crystal; symmetry; method; result
Ca₄Pt₂N; I4/mmm; DFT (r2SCAN); "occupation n_5d per Pt atom 9.6; DOS-weighted average of E − E_F over occupied Pt 5d states -2.58 eV; occupation n_2p per N atom 4.8; DOS-weighted average of E − E_F over occupied N 2p states -2.00 eV"
Zn₂In₂O₅; P6₃/mmc; DFT (r2SCAN); "occupation n_3d per Zn atom 9.9; mean energy of the filled zinc 3d states measured from the valence band edge -4.13 eV; occupation n_5s per In atom 0.5; mean energy of the filled indium 5s states measured from the valence band edge -4.84 eV; occupation n_5p per In atom 0.7; mean energy of the filled indium 5p states measured from the valence band edge -3.22 eV"
Sc₂SnS; R3m; DFT (r2SCAN); "occupation n_3d per Sc atom 2.0; DOS-weighted average of E − E_F over occupied Sc 3d states -2.52 eV; occupation n_5s per Sn atom 1.5; DOS-weighted average of E − E_F over occupied Sn 5s states -7.43 eV; occupation n_5p per Sn atom 2.9; DOS-weighted average of E − E_F over occupied Sn 5p states -2.50 eV"
Ba₂(PO₄)Br; P2₁/c; DFT (r2SCAN); "occupation n_4p per Br atom 5.8; mean energy of the filled bromine 4p states measured from the valence band edge -0.87 eV"
Pt₂MnGe; Cmcm; DFT (r2SCAN); "occupation n_5d per Pt atom 9.1; DOS-weighted average of E − E_F over occupied Pt 5d states -3.83 eV; occupation n_3d per Mn atom 5.5; DOS-weighted average of E − E_F over occupied Mn 3d states -3.26 eV; occupation n_4s per Ge atom 1.5; DOS-weighted average of E − E_F over occupied Ge 4s states -9.73 eV"
vacancy-ordered double perovskite Cs2HfBr6; Fm-3m; r2SCAN+rVV10; "occupation n_5p per Cs atom 6.0; mean energy of the filled cesium 5p states measured from the valence band edge -6.49 eV; occupation n_5d per Hf atom 2.5; occupation n_4p per Br atom 5.5; mean energy of the filled bromine 4p states measured from the valence band edge -1.35 eV"
Y₆CrTe₂; P6̄2m; r2SCAN+rVV10; "occupation n_4d per Y atom 2.2; DOS-weighted average of E − E_F over occupied Y 4d states -1.47 eV; occupation n_3d per Cr atom 4.9; DOS-weighted average of E − E_F over occupied Cr 3d states -1.94 eV; occupation n_5s per Te atom 1.6; DOS-weighted average of E − E_F over occupied Te 5s states -12.59 eV"
Fe7Ge3; C2/m; DFT (r2SCAN); "occupation n_3d per Fe atom 6.8; DOS-weighted average of E − E_F over occupied Fe 3d states -3.00 eV; occupation n_4s per Ge atom 1.5; DOS-weighted average of E − E_F over occupied Ge 4s states -9.87 eV; occupation n_4p per Ge atom 3.3; DOS-weighted average of E − E_F over occupied Ge 4p states -4.62 eV"
AgSbSiO₅; Pnna; DFT (r2SCAN); "occupation n_3p per Si atom 0.9; mean energy of the filled silicon 3p states measured from the valence band edge -4.76 eV; occupation n_2p per O atom 5.1; mean energy of the filled oxygen 2p states measured from the valence band edge -3.13 eV"
Hf₂ZrNiPd₃As₄; Pm; DFT (r2SCAN); "occupation n_5d per Hf atom 3.0; DOS-weighted average of E − E_F over occupied Hf 5d states -3.24 eV; occupation n_4d per Zr atom 3.1; DOS-weighted average of E − E_F over occupied Zr 4d states -3.04 eV; occupation n_3d per Ni atom 8.9; DOS-weighted average of E − E_F over occupied Ni 3d states -2.06 eV"
ThP₂; Pnma; DFT (r2SCAN); "occupation n_6d per Th atom 2.6; occupation n_5f per Th atom 0.6; DOS-weighted average of E − E_F over occupied Th 5f states -1.73 eV; occupation n_3p per P atom 3.5; DOS-weighted average of E − E_F over occupied P 3p states -2.56 eV"
NaAu2Ga4; Pnma; DFT (r2SCAN); "occupation n_5d per Au atom 9.5; DOS-weighted average of E − E_F over occupied Au 5d states -5.36 eV; occupation n_4s per Ga atom 1.2; DOS-weighted average of E − E_F over occupied Ga 4s states -6.39 eV; occupation n_4p per Ga atom 2.2; DOS-weighted average of E − E_F over occupied Ga 4p states -3.79 eV"